Calculations on RbKCuAuCl2Br4 (No. 119) with r²SCANh (remark: doubtful: it includes the strain energy of another functional's geometry) yield an enthalpy of mixing ΔH_mix from the I4/mmm end members Rb2CuAuCl2Br4 and K2CuAuCl2Br4 of 0.053 meV/atom.

With r²SCAN, we obtain for K3RbCu2Au2Cl4Br8 (No. 115) (remark: doubtful: the cell and its end members may not have kept one structure) an enthalpy of mixing ΔH_mix from the I4/mmm end members Rb2CuAuCl2Br4 and K2CuAuCl2Br4 of 0.027 meV/atom.